Calculated properties

| compound | space group | system | functional | remark | ΔEf [eV atom⁻¹] | lab value |
|---|---|---|---|---|---|---|
| orthorhombic BaH2 | - | - | DFT-PBE | doubtful: it includes the strain energy of another functional's geometry | -0.49 | formation enthalpy = -0.59 eV/atom (298 K) |
| PdNiLi4As4 | C2/m | - | DFT-PBEsol | - | -0.48 | - |
| Pb2SSe | R-3m | - | DFT-PBE | - | -0.55 | - |
| Mn2BiSbO6 | R3 | spins ferromagnetic | DFT-PBE | doubtful: it includes the strain energy of another functional's geometry | -1.35 | - |
| Cd2SeTe | R-3m | - | DFT-PBEsol | - | -0.35 | - |
| Co2PCl | R3m | - | rev-vdW-DF2 | - | -0.18 | - |
| GeTe | P63/mmc | - | WC | - | -0.05 | GeTe (R3m): formation enthalpy = -0.169 eV/atom (298 K) |
| GaScN2 | Imma | - | DFT-PBEsol | - | -1.05 | - |